DFT results

r²SCAN on r²SCAN+rVV10 geometries gives a surface N atom (bonded to 2 H and Si, and to Hf of the adsorbate; donating an H bond to N; level with the adsorbate-free surface's top heavy atom; one of 3 alike) beside the adsorbed product of the step N-H* + HfBr4 → N-HfBr3* + HBr on β-Si3N4(0001) (6.0 NH2/nm², 6.0 NH/nm²) (at a coverage of 0.67/nm²) (remark: the product may have lower forms) a Bader charge on N in the ground state of -1.66 e, a Bader charge on N in the core-hole state, including the charge of the hole of -1.46 e and a full span of initial-state N 1s XPS shifts within the set of like atoms (highest − lowest) of 0.23 eV.
r²SCAN predicts that oxygen incorporated on the nitrogen sublattice adjacent to the nitrogen vacancy (ON–VN) in wurtzite AlN (q = 0) has a net atomic charge from Bader analysis for one N atom 3.5 Å from the center of the defect of -2.39 e, a net atomic charge from Bader analysis for one N atom 3.7 Å from the center of the defect of -2.40 e, a net atomic charge from Bader analysis for one N atom 3.8 Å from the center of the defect of -2.39 e, an avg. Bader charge (2 N sites, 4.0 Å from defect center) of -2.40 e, an avg. Bader charge (2 N sites, 4.3 Å from defect center) of -2.40 e and an avg. Bader charge (2 N sites, 4.7 Å from defect center) of -2.42 e.